{"formula": "AuAl2", "sg": "Fm-3m", "case": "fluorite-type structure, in tension along [110], other stresses relaxed", "xc": "r²SCAN", "true tensile stress (at 15% tensile strain) [GPa]": 15.9, "true tensile stress (at 17.5% tensile strain) [GPa]": 16.1, "true tensile stress (at 20% tensile strain) [GPa]": 16.0, "true tensile stress (at 22.5% tensile strain) [GPa]": 15.8, "true tensile stress (at 25% tensile strain) [GPa]": 15.5}